* Ge3Si3N8 (space group P-6, No. 174), (0001)-plane biaxial strain: -1.5%: DFT-PBEsol cell volume per atom 11.1 Å^3/atom
* Se3Cl2 (space group P21/c, No. 14), [100] axis strained uniaxially by +2.4%: SCAN computed direct band gap 1.866 eV